Simulation summary

| formula | symmetry | case | functional | minimum principal value of the onsite force-constant tensor Φ_ii of the chromium atom [eV/Å²] | on-site force constant of Cr along the intermediate principal axis [eV/Å²] | maximum principal value of the onsite force-constant tensor Φ_ii of the chromium atom [eV/Å²] |
|---|---|---|---|---|---|---|
| IGZO | R3m | chromium on the gallium site (CrGa), ordered cell, defect charge +1, 2S = 2 | r2SCAN meta-GGA | 15.3 | 38.3 | 38.3 |